First-principles data

With DFT (r2SCAN), we obtain for NaGeTaO5 (space group C2/c) an electronic permittivity of 3.70, an ionic permittivity of 33.9, a refractive index of 1.92, a birefringence of 0.150, a reflectance below the gap of 0.100 and an electronic polarisability of 11.6 Å³ per formula unit.